According to r²SCAN, B hopping between interstitial positions in C in Fd3̄m (path: the lowest for long-range travel, charge +1) (remark: a rival form or path lies close; this method missed its lab check) has a lowest principal component of the activation elastic dipole tensor, transition state minus the orientation average of the ground state (positive if the crystal expands) of -17.9 eV, a ΔP_2 (ΔP_1 ≤ ΔP_2 ≤ ΔP_3), principal values of the saddle-point elastic dipole minus the orientation-averaged ground-state dipole, positive = expansive of -16.8 eV and a largest eigenvalue of ΔP_ij = P_ij(saddle) − ⟨P_ij(ground state)⟩ averaged over orientations (positive for lattice expansion) of 23.4 eV.